With harmonic transition-state theory on optB88-vdW//rev-vdW-DF2, we obtain for Zn(C2H5)2* + IrCl(CO)3* → Zn(C2H5)2Cl* + Ir(CO)3* on Ir(111) (remark: the same calculation in rev-vdW-DF2 missed its lab check on barriers; a reactant or product has no intact minimum; further bonds break past the saddle) a log10(k_f/s⁻¹) at 200 °C, per site at unit coverages of 12.9, a log10(k_f/s⁻¹) at 300 °C, per site at unit coverages of 12.9 and a log10(k_f/s⁻¹) at 400 °C, per site at unit coverages of 12.8.

With harmonic transition-state theory on r²SCAN+rVV10//rev-vdW-DF2, we obtain for Mo(CO)(NO)* → Mo(NO)* + CO* on Mo(321) (remark: the same calculation in rev-vdW-DF2 missed its lab check on barriers; a lower path, on which other bonds change too, may exist) a log10 of the rate constant of the forward reaction in s⁻¹ at 200 °C of 4.1, a log10 of the rate constant of the forward reaction in s⁻¹ at 300 °C of 5.7 and a log10 of the rate constant of the forward reaction in s⁻¹ at 400 °C of 6.8.

Calculations on RhCl2(ads) → RhCl(ads) + Cl(ads) on Rh(211) at a CO precoverage of 5.6 nm⁻² (surface cell area 1.07 nm²) with harmonic transition-state theory on optB88-vdW//rev-vdW-DF2 (remark: the same calculation in rev-vdW-DF2 missed its lab check on clean surfaces' barriers) yield a log10 of the rate constant of the forward reaction in s⁻¹ at 200 °C of 7.9, a log10 of the rate constant of the forward reaction in s⁻¹ at 300 °C of 8.7, a log10 of the rate constant of the forward reaction in s⁻¹ at 400 °C of 9.3 and a lg(k_rev/s⁻¹) at 300 °C, site-normalised, unit coverages of 9.7.

With harmonic transition-state theory on RPBE//rev-vdW-DF2, we obtain for the reaction Ti(cyclo[CCHCHCHCH])(N(CH3)2)3* → Ti(N(CH3)2)3* + cyclo[CCHCHCHCH]* on Al-terminated γ-TiAl(110) (remark: may include the slab's own magnetism; a lower path, on which other bonds change too, may exist; the barrier may be too low, as DFT didn't follow the whole path) a log10 of the rate constant of the forward reaction in s⁻¹ at 200 °C of 4.8, a log10 of the rate constant of the forward reaction in s⁻¹ at 300 °C of 6.0, a log10 of the rate constant of the forward reaction in s⁻¹ at 400 °C of 6.9 and a lg(k_rev/s⁻¹) at 300 °C, site-normalised, unit coverages of 3.6.

Calculations on the elementary step CH3NC(CH3)O* + * → CH3C(O)NCH2* + H* on Ru(10-15) with harmonic transition-state theory on optB88-vdW//rev-vdW-DF2 (remark: the same calculation in rev-vdW-DF2 missed its lab check on barriers) yield a log10 of the rate constant of the forward reaction in s⁻¹ at 200 °C of 5.1, a log10 of the rate constant of the forward reaction in s⁻¹ at 300 °C of 6.4, a log10 of the rate constant of the forward reaction in s⁻¹ at 400 °C of 7.3 and a lg(k_rev/s⁻¹) at 300 °C, site-normalised, unit coverages of 5.5.

With harmonic transition-state theory on RPBE//rev-vdW-DF2, we obtain for the reaction SiF2CH3* → CH3* + SiF2* on Co/Si-terminated CoSi(100) a log10 of the rate constant of the forward reaction in s⁻¹ at 200 °C of 3.3, a log10 of the rate constant of the forward reaction in s⁻¹ at 300 °C of 4.9, a log10 of the rate constant of the forward reaction in s⁻¹ at 400 °C of 6.0 and a lg(k_rev/s⁻¹) at 300 °C, site-normalised, unit coverages of 8.4.

Calculations on the elementary step COOH* + * → CO2* + H* on Ni(111) with harmonic transition-state theory on RPBE//rev-vdW-DF2 yield a log10 of the rate constant of the forward reaction in s⁻¹ at 200 °C of 4.8, a log10 of the rate constant of the forward reaction in s⁻¹ at 300 °C of 6.3, a log10 of the rate constant of the forward reaction in s⁻¹ at 400 °C of 7.4 and a lg(k_rev/s⁻¹) at 300 °C, site-normalised, unit coverages of -1.7.

Calculations on the reaction Al(iPr-amd)Cl2* → Al(iPr-amd)Cl* + Cl* on Al-terminated θ-CuAl2(001) (iPr-amd: N,N'-diisopropylacetamidinate) with harmonic transition-state theory on r²SCAN+rVV10//rev-vdW-DF2 (remark: the same calculation in rev-vdW-DF2 missed its lab check on barriers) yield a log10 of the rate constant of the forward reaction in s⁻¹ at 200 °C of 9.2, a log10 of the rate constant of the forward reaction in s⁻¹ at 300 °C of 9.9, a log10 of the rate constant of the forward reaction in s⁻¹ at 400 °C of 10.4, a lg(k_rev/s⁻¹) at 300 °C, site-normalised, unit coverages of 10.0 and a log10 of the reactive sticking coefficient at 300 °C of -0.1.

With harmonic transition-state theory on RPBE//rev-vdW-DF2, we obtain for the reaction CNH2* → NH2* + C* on Si-terminated C54-TiSi2(111) a log10 of the rate constant of the forward reaction in s⁻¹ at 200 °C of 8.1, a log10 of the rate constant of the forward reaction in s⁻¹ at 300 °C of 9.0 and a log10 of the rate constant of the forward reaction in s⁻¹ at 400 °C of 9.7.

Calculations on the loss of one H atom from adsorbed CH3CNCH2 to the Al/Rh-terminated RhAl(110) surface, leaving CH2CNCH2* and H* with harmonic transition-state theory on RPBE//rev-vdW-DF2 yield a log10 of the rate constant of the forward reaction in s⁻¹ at 200 °C of 6.0, a log10 of the rate constant of the forward reaction in s⁻¹ at 300 °C of 7.2, a log10 of the rate constant of the forward reaction in s⁻¹ at 400 °C of 8.0 and a lg(k_rev/s⁻¹) at 300 °C, site-normalised, unit coverages of 6.3.

Calculations on the elementary step AlH(CH3)2Cl* + * → AlH(CH3)Cl* + CH3* on Al-terminated Al3Ti(110) with harmonic transition-state theory on RPBE//rev-vdW-DF2 (remark: the saddle is mainly another motion than the bond's breaking) yield a log10 of the rate constant of the forward reaction in s⁻¹ at 200 °C of 9.6, a log10 of the rate constant of the forward reaction in s⁻¹ at 300 °C of 10.1, a log10 of the rate constant of the forward reaction in s⁻¹ at 400 °C of 10.4 and a lg(k_rev/s⁻¹) at 300 °C, site-normalised, unit coverages of 6.4.

With harmonic transition-state theory on optB88-vdW//rev-vdW-DF2, we obtain for the elementary step CH2N* + * → CH2* + N* on Cu(111) (remark: the same calculation in rev-vdW-DF2 missed its lab check on barriers) a log10 of the rate constant of the forward reaction in s⁻¹ at 200 °C of -12.1, a log10 of the rate constant of the forward reaction in s⁻¹ at 300 °C of -7.9, a log10 of the rate constant of the forward reaction in s⁻¹ at 400 °C of -4.9 and a lg(k_rev/s⁻¹) at 300 °C, site-normalised, unit coverages of 8.8.

Calculations on the reaction SiH3I* → SiH2I* + H* on Ni-terminated δ-Ni2Si(100) (axes b < a < c) with harmonic transition-state theory on rev-vdW-DF2 (remark: this method missed its lab check on barriers; it probably has a faster way to split) yield a log10 of the rate constant of the forward reaction in s⁻¹ at 200 °C of 13.0, a log10 of the rate constant of the forward reaction in s⁻¹ at 300 °C of 13.1, a log10 of the rate constant of the forward reaction in s⁻¹ at 400 °C of 13.1 and a log10 of the reactive sticking coefficient at 300 °C of 0.0.

With harmonic transition-state theory on optB88-vdW//rev-vdW-DF2, we obtain for Si3H8* → SiH3SiH2* + SiH3* on the Si-terminated (10-11) surface of hexagonal MoSi2 (remark: the same calculation in rev-vdW-DF2 missed its lab check on barriers; a lower path, on which other bonds change too, may exist; further bonds break past the saddle) a log10 of the rate constant of the forward reaction in s⁻¹ at 200 °C of -0.7, a log10 of the rate constant of the forward reaction in s⁻¹ at 300 °C of 1.4, a log10 of the rate constant of the forward reaction in s⁻¹ at 400 °C of 2.9 and a log10 of the reactive sticking coefficient at 300 °C of -9.7.

With harmonic transition-state theory on r²SCAN+rVV10//rev-vdW-DF2, we obtain for the reaction WF6* + Si* → WF5* + SiF* on Si-terminated tetragonal WSi2(112) (remark: the same calculation in rev-vdW-DF2 missed its lab check on barriers; DFT didn't follow the whole path) a log10(k_f/s⁻¹) at 200 °C, per site at unit coverages of -2.0, a log10(k_f/s⁻¹) at 300 °C, per site at unit coverages of 0.5 and a log10(k_f/s⁻¹) at 400 °C, per site at unit coverages of 2.3.

Calculations on the C2H5* + O* → CH3CH* + OH* step on the (110) surface of W with harmonic transition-state theory on r²SCAN+rVV10//rev-vdW-DF2 (remark: the same calculation in rev-vdW-DF2 missed its lab check on barriers) yield a log10(k_f/s⁻¹) at 200 °C, per site at unit coverages of -1.0, a log10(k_f/s⁻¹) at 300 °C, per site at unit coverages of 1.4, a log10(k_f/s⁻¹) at 400 °C, per site at unit coverages of 3.2 and a lg(k_rev/s⁻¹) at 300 °C, site-normalised, unit coverages of 8.4.

Calculations on the surface reaction I2* → 2 I* over the Si-terminated (111) plane of CoSi2 with harmonic transition-state theory on optB88-vdW//rev-vdW-DF2 (remark: the same calculation in rev-vdW-DF2 missed its lab check on barriers; the path may rise further; only an estimate, as no saddle converged) yield a log10 of the rate constant of the forward reaction in s⁻¹ at 200 °C of 12.2, a log10 of the rate constant of the forward reaction in s⁻¹ at 300 °C of 12.2, a log10 of the rate constant of the forward reaction in s⁻¹ at 400 °C of 12.2, a lg(k_rev/s⁻¹) at 300 °C, site-normalised, unit coverages of -1.8 and a log10 of the reactive sticking coefficient at 300 °C of 0.0.

With harmonic transition-state theory on optB88-vdW//rev-vdW-DF2, we obtain for *PH3 → *PH2 + *H on Mo3Si(110) (Si-terminated) (remark: the same calculation in rev-vdW-DF2 missed its lab check on barriers) a log10 of the rate constant of the forward reaction in s⁻¹ at 200 °C of 7.8, a log10 of the rate constant of the forward reaction in s⁻¹ at 300 °C of 8.6, a log10 of the rate constant of the forward reaction in s⁻¹ at 400 °C of 9.1, a lg(k_rev/s⁻¹) at 300 °C, site-normalised, unit coverages of 11.1 and a log10 of the reactive sticking coefficient at 300 °C of 0.0.

With harmonic transition-state theory on optB88-vdW//rev-vdW-DF2, we obtain for CH3N(CH2)CH2* → CH3NCH2* + CH2* on Al/Sc-terminated Al3Sc(111) (remark: the same calculation in rev-vdW-DF2 missed its lab check on barriers) a log10 of the rate constant of the forward reaction in s⁻¹ at 200 °C of 1.9, a log10 of the rate constant of the forward reaction in s⁻¹ at 300 °C of 3.9, a log10 of the rate constant of the forward reaction in s⁻¹ at 400 °C of 5.3 and a lg(k_rev/s⁻¹) at 300 °C, site-normalised, unit coverages of -5.5.

With harmonic transition-state theory on r²SCAN+rVV10//rev-vdW-DF2, we obtain for *CHOH → *HCO + *H on RuAl(100) (Al-terminated) (remark: the same calculation in rev-vdW-DF2 missed its lab check on barriers) a log10 of the rate constant of the forward reaction in s⁻¹ at 200 °C of 7.1, a log10 of the rate constant of the forward reaction in s⁻¹ at 300 °C of 8.1, a log10 of the rate constant of the forward reaction in s⁻¹ at 400 °C of 8.8 and a lg(k_rev/s⁻¹) at 300 °C, site-normalised, unit coverages of 2.9.

Calculations on Ni(CO)4* → Ni(CO)3* + CO* on Ni/Si-terminated NiSi(111) with harmonic transition-state theory on rev-vdW-DF2 (remark: this method missed its lab check on barriers) yield a log10 of the rate constant of the forward reaction in s⁻¹ at 200 °C of 10.7, a log10 of the rate constant of the forward reaction in s⁻¹ at 300 °C of 11.1, a log10 of the rate constant of the forward reaction in s⁻¹ at 400 °C of 11.4, a lg(k_rev/s⁻¹) at 300 °C, site-normalised, unit coverages of 4.3 and a log10 of the reactive sticking coefficient at 300 °C of 0.0.

With harmonic transition-state theory on rev-vdW-DF2, we obtain for cleavage of SiHCH2CHCH2* into CH2CHCH2* and SiH* on PtSi(011) terminated by Si (axis convention b < a < c) (remark: this method missed its lab check on barriers; the saddle has no imaginary mode on a rigid slab) a log10 of the rate constant of the forward reaction in s⁻¹ at 200 °C of 7.6, a log10 of the rate constant of the forward reaction in s⁻¹ at 300 °C of 8.8, a log10 of the rate constant of the forward reaction in s⁻¹ at 400 °C of 9.6 and a lg(k_rev/s⁻¹) at 300 °C, site-normalised, unit coverages of 10.4.

Calculations on the elementary step CH3CHCH* + * → CH3CHC* + H* on Co(0001) with harmonic transition-state theory on optB88-vdW//rev-vdW-DF2 (remark: the same calculation in rev-vdW-DF2 missed its lab check on barriers) yield a log10 of the rate constant of the forward reaction in s⁻¹ at 200 °C of 11.1, a log10 of the rate constant of the forward reaction in s⁻¹ at 300 °C of 11.4, a log10 of the rate constant of the forward reaction in s⁻¹ at 400 °C of 11.7 and a lg(k_rev/s⁻¹) at 300 °C, site-normalised, unit coverages of 8.3.

Calculations on the reaction ZrCl4* → ZrCl3* + Cl* on Si-terminated ZrSi2(021) (axes c < a < b) with harmonic transition-state theory on optB88-vdW//rev-vdW-DF2 (remark: the same calculation in rev-vdW-DF2 missed its lab check on barriers; the barrier may be too low, as DFT didn't follow the whole path) yield a log10 of the rate constant of the forward reaction in s⁻¹ at 200 °C of 11.8, a log10 of the rate constant of the forward reaction in s⁻¹ at 300 °C of 12.1, a log10 of the rate constant of the forward reaction in s⁻¹ at 400 °C of 12.3, a lg(k_rev/s⁻¹) at 300 °C, site-normalised, unit coverages of 6.1 and a log10 of the reactive sticking coefficient at 300 °C of 0.0.